{"formula": "IGZO", "sg": "P2/m", "case": "nitrogen–silicon defect pair (N(O)–Si(Ga)), Ga and Zn ordered in rows, charge +2, on the O site with 2 Ga at 1.90 Å and 2 Zn at 1.99 to 2.34 Å, atom: N with 1 O at 1.59 Å, 1 Si at 1.74 Å, 1 Ga at 2.01 Å and 1 Zn at 2.06 Å, part of the defect", "xc": "r2SCAN ΔSCF", "remark": "such values missed their lab check", "ΔE_B(N 1s) relative to N_O (q = -1) [eV]": 3.99, "N 1s initial-state CLS vs. N_O (q = -1) [eV]": 3.62, "N 1s XPS shift due to final-state effects (referenced to nitrogen substituting for oxygen in the -1 charge state) [eV]": 0.37}
{"formula": "isolated TiO2(001) slab of 6 cation layers cleaved from bulk anatase (I41/amd)", "case": "in-plane lattice relaxed, with areas as cut, bare", "xc": "LDA on r2SCAN+rVV10 geometries", "remark": "not checked against measurements; these methods wrongly put other TiO2 phases below rutile", "energy relative to bulk rutile (P42/mnm) [meV per cation]": 263.1, "bulk energy of the corresponding polymorph with respect to rutile (P42/mnm) [meV per cation]": -35.8}
{"formula": "BCl3 on clean Ge(100)-p(2×2) with buckled dimers", "case": "coverage 0.78 per nm², intact", "xc": "r2SCAN+rVV10", "remark": "partly dissociated, with a bond stretched by over 18%; at best metastable, as a reacted form is lower in r2SCAN+rVV10", "shortest interfacial Cl-Ge bond, adsorbate Cl to substrate Ge [Å]": 2.43, "shortest interfacial B-Ge bond, adsorbate B to substrate Ge [Å]": 2.11, "largest B-Cl bond length change, adsorbed minus free molecule [Å]": 0.388}
{"formula": "perovskite SrHfO3:Ta,N (1 Ta_Hf + 1 N_O per 8 f.u.)", "case": "lowest arrangement found, stress-free, space group P1, pseudocubic axes a ≤ b ≤ c", "xc": "r2SCAN+rVV10", "remark": "not checked against measurements; includes local shifts around the defects", "average polar displacement of Hf along a [Å]": 0.003, "average polar displacement of Hf along b [Å]": 0.002, "mean Hf polar displacement along the c axis [Å]": 0.007}
{"formula": "Cu(111) (clean surface)", "case": "surface Cu atom (bonded to 9 Cu, and to I of the adsorbate; level with the adsorbate-free surface's top heavy atom; one of 5 alike) beside intact adsorbed HfI4, coverage 1.14 per nm²", "xc": "r2SCAN+rVV10", "shortest Cu–Cu bond [Å]": 2.49, "maximum Cu–Cu bond length [Å]": 2.53, "Cu–I bond length to the adsorbate [Å]": 2.92}
{"formula": "NH3(ads) → NH2(ads) + H(ads) on NiSi(111) with mixed Ni/Si termination", "xc": "RPBE//rev-vdW-DF2", "remark": "not checked against measurements", "reaction energy with each species adsorbed separately [eV]": -0.49}
{"formula": "[MoO2(HPO4)(H2PO4)(OH)(H2O)]2− in water", "case": "octahedral, singlet, ligand bound by 2 phosphoryl O, protonated at phosphoryl O ×3; ligand, in any protonation state: phosphate", "xc": "ωB97M-V/SMD//B3LYP-D4 with 12 explicit outer waters", "total IAO charge on the outer water molecules [e]": -0.31}
{"formula": "a stack of amorphous HfO2 between Ru(0001) electrodes", "case": "interface 1", "xc": "r2SCAN meta-GGA", "remark": "one small model of the interface; the same calculation in HSE06 failed its lab check on electron barriers", "hole barrier height from the Fermi level to the oxide VBM [eV]": 2.58}
{"formula": "amorphous SiO2 with 4.1 OH per nm²", "case": "MoO2Cl2 adsorbed on a full inhibitor layer of methanesulfonic acid (bound by MeSO3H + OH* → CH3SO3* + H2O; 3.4 per nm²), less one molecule per cell,, 1.45 nm² cell, gas at 10 Pa", "xc": "transition-state theory on rev-vdW-DF2//r2SCAN+rVV10", "remark": "not checked against measurements; one patch of a glass that a learned potential made; the slab has a lower form; with estimated vibrations", "common logarithm of the fraction of sites occupied by the intact molecule at equilibrium at 400 °C, disregarding reactions": -8.9}
{"formula": "amorphous Al2O3 with 7.2 OH per nm²", "case": "reaction WF6 → WF5* + F* at a full inhibitor layer of acetic acid (bound by AcOH + OH* → C2H3O2* + H2O; 5.4 per nm²), 1.11 nm² cell", "xc": "rev-vdW-DF2//r2SCAN+rVV10", "remark": "not checked against measurements; one patch of a glass that a learned potential made; other bonds change too; the reference layer relaxed to a lower form; the slab has a lower form", "reaction energy to the adsorbed products, relative to the separated reactants [eV]": 0.47}
{"formula": "zirconium trialuminide", "sg": "I4/mmm", "case": "zirconium-site silicon, D023 structure", "xc": "LAK + defect scattering theory", "remark": "not checked against measurements", "isotropic average of the dilute-limit defect resistivity per at.% [μΩ cm per at.%]": 23.5}
{"formula": "gaseous InBr3⁻", "case": "doublet, anion of: indium tribromide", "xc": "ωB97X-D3(BJ)", "zero-point vibrational energy [eV]": 0.051}